Computed values

* wurtzite SnC (11-20), H-terminated 10.7 Å slab: DFT (PBEsol) theoretical energy band gap 1.93 eV
* cubic SrTiO3 (Pm-3m), neutral Ti-on-Sr antisite, 40-atom cell: DFT (PBEsol) total spin magnetic moment of the cell 1.983 Bohr magnetons, maximum local spin moment 1.412 Bohr magnetons
* NbTiO4, (100)-oriented film, ~13 Å thick ({110} of the parent tetragonal lattice), outermost O replaced by Se: DFT (r2SCAN) (remark: doubtful) vacuum work function 5.15 eV
* monoclinic Sn2Mg2SiGeO10 (Cm): DFT (PBE) (remark: doubtful: the cell and its end members may not have kept one structure) mixing energy relative to MgSnGeO5 and MgSnSiO5 in the Amm2 structure 1.211 meV atom⁻¹
* trigonal Al2FeF9 (P-3m1), Sn substitutional on Al (SnAl), with 16.7% tin: DFT (r2SCAN) (remark: doubtful: the result may have an error that comes from the set-up or the analysis) theoretical max. energy gap near EF 2.937 eV
* cubic YB6 (111) (Pm-3m), t_film = 4.7 Å: DFT (PBE) specific surface energy 1.51 J/m²
* 2H-WS2 (P6_3/mmc), As substitutional on S (AsS), substituted fraction x = 1/16: GFN1-xTB (tight binding) theoretical max. energy gap near EF 0.806 eV, theoretical HOMO-LUMO gap 0.000 eV; vs lab value: undoped WS2 (P63/mmc): band gap 1.35 eV (indirect)
* ilmenite-type NbLiO3: DFT (LDA) formation energy from the elements -2.88 eV per atom; vs lab value: NbLiO3 (hexagonal, R3c): formation enthalpy -1365.2 kJ/mol (298 K)